Computed values

Formula	Space group	Functional	Superconducting critical temperature T_c (anisotropic Migdal–Eliashberg) [K]
AlMn3Ti2	P6_3/mmc, No. 194	anisotropic Eliashberg theory in PBEsol	0.4